formula  case  functional  remark  IR intensity per cell with the field normal to the surface [km/mol]
hydroxylated α-cristobalite SiO2(101) (single silanols, 4.9 OH/nm²)  band of the O-H stretch of OH bonded to Si (one mode per cell) at the reacting site after the step Hf-O-H* + ZnEt2 → Hf-O-ZnEt* + C2H6 (earlier: HfCl4 binds at O-H and loses Cl as HCl, then H2O replaces the grafted group's Cl with OH, releasing HCl (three times)), 1.6 nm² supercell  DFT (PBEsol)  not checked against measurements; another conformer than in r2SCAN+rVV10; the product may have lower forms  1.6